Computed values

* V-Au-Al compound VAuAl in #63: r²SCAN+D3(BJ)-ATM V/N 16 Å^3/atom